Calculated properties

Calculations on a surface Co atom (bonded to 9 Co, and to C of the adsorbate; 0.1 Å above the adsorbate-free surface's top heavy atom; one of 3 alike) beside intact adsorbed benzene on clean (0001) surface of cobalt (θ = 1.19 nm⁻²) with PBEsol ΔSCF on r2SCAN+rVV10 geometries (remark: its lab check passed, but had no case like this; about the mean of a spin-split line) yield a Co 2p3/2 chemical shift referenced to the substrate's own Co 2p3/2 line of -0.12 eV.